Calculated properties

TaRh2Al (P4/mmm) by r2SCAN meta-GGA → calculated band gap 0.00 eV